Ta$_5$Ti$_3$ in P4/mmm, No. 123 by RPA@r2SCAN => enthalpy of formation 0.11 eV per atom
Ge$_{10}$PbSn$_5$ in P3m1, No. 156 by hybrid DFT (HSE06) => computed band gap 0.00 eV
STe$_5$Zr$_3$ in P3m1, No. 156 by HSE06+D3(BJ) => computed band gap 0.00 eV
Al$_7$LiSr$_2$ in P$\bar{4}$m2, No. 115 by DFT (LDA) => computed band gap 0.00 eV
Al2GaS3 in C2/m by PET-OMAD-S+D3(BJ) (machine-learned potential) => enthalpy of formation -0.83 eV per atom
Cr$_2$HfV$_5$ in I4/mmm, No. 139 by SevenNet-l3i5 (machine-learned potential) => enthalpy of formation 0.09 eV per atom
Ir8Te5S7 in P1, +2.4% biaxial strain in the (001) plane by PET-MAD-S 1.6 (machine-learned potential) => mean atomic volume 19.6 Å³/atom
Nb$_4$Ta$_3$ in I4/mmm, No. 139 by DFT-PBEsol => DOS near E$_F$ (about ±0.2 eV) 1.472 states/eV per atom, Hill shear modulus 51.43 GPa, Hill Young's modulus E$_H$ 141.7 GPa, stiffness matrix element C11 278.6 GPa, stiffness matrix element C12 150.3 GPa, stiffness matrix element C13 150.5 GPa
CoGaNi$_2$O$_6$ in R3, No. 146 by DFT-PBEsol => net spin moment 0.20 μB per atom
BiCa$_2$O$_6$Ta in C2/m, No. 12 by MACE-MPA-0+D3(BJ) (machine-learned potential) => Hill shear modulus 50.92 GPa, Hill Young's modulus E$_H$ 136.1 GPa, VRH Poisson's ratio 0.337, longitudinal sound velocity v$_l$ (polycrystalline) 5.564 km/s, polycrystalline transverse sound velocity 2.762 km/s, elastic Debye temperature θ$_D$ 382.2 K
CoRh in Pnma, No. 62 by DFT (r2SCAN) => mean atomic volume 12.6 Å³/atom
Bi$_2$Te$_3$ in R$\bar{3}$m, No. 166, at 2 GPa by vdW-DF => computed band gap 0.00 eV [lab value: Bi2Te3 (tellurobismuthite, R-3m) at ambient pressure: band gap = 0.15 eV]
CGaTaZr in P$\bar{3}$m1, No. 164 by DFT-PBEsol => reflectance at 589 nm 49.51 %, refractive index at a wavelength of 589 nm 3.679, extinction coefficient at 589 nm 2.693, refractive index at a wavelength of 193 nm 2.090, extinction coefficient at 193 nm 2.329
Zn4TaNbO9 in P3c1 by DFT (r2SCAN) => electron effective mass m* 0.70 m_e
Cu$_4$Pd$_5$ in I4/mmm, No. 139, -2% equibiaxial strain in (100) by hybrid DFT (HSE06) => DOS near E$_F$ (about ±0.2 eV) 0.337 states/eV per atom, strain-induced change in total energy 7.973 meV per atom, average in-plane stress (tensile positive) -4.626 GPa
CCl4 in Cmc21 by HSE06+D3 => computed lowest direct bandgap 6.302 eV
Fe6InGa3Al2 in Cm by DFT (r2SCAN) => net spin moment 1.24 μB per atom
BaCa$_2$Si$_4$SrZn$_4$ in C2/m, No. 12 by PET-MAD-S 1.6 (machine-learned potential) => Hill shear modulus 41.28 GPa, Hill Young's modulus E$_H$ 98.30 GPa, VRH Poisson's ratio 0.191, longitudinal sound velocity v$_l$ (polycrystalline) 5.159 km/s, polycrystalline transverse sound velocity 3.189 km/s, elastic Debye temperature θ$_D$ 367.4 K
Rh$_4$SnZn$_3$ in I4/mmm, No. 139 by optB88-vdW (remark: doubtful: it includes the strain energy of another functional's geometry) => enthalpy of formation -0.36 eV per atom
RbPbAs in P63mc by hybrid DFT (HSE06) => computed band gap 0.63 eV
In3TeS2 in P-3m1, on the lattice of Bi3TeS2 by rev-vdW-DF2 => DOS near E$_F$ (about ±0.4 eV) 0.322 states/eV per atom
Se$_2$Si in P2$_1$/c, No. 14, -3% uniaxial deformation along [010], cell otherwise fixed by DFT-PBEsol => strain-induced change in total energy 2.876 meV per atom, σ$_{uniaxial}$ (tensile > 0) -1.009 GPa
MoS$_2$Se$_2$Sn in Pm, No. 6 by hybrid DFT (HSE06) (remark: doubtful: it includes the strain energy of another functional's geometry) => enthalpy of formation -0.35 eV per atom
CdS$_2$Se$_2$Zn$_3$ in Cmm2, No. 35 by DFT-PBEsol => B$_0$ 68 GPa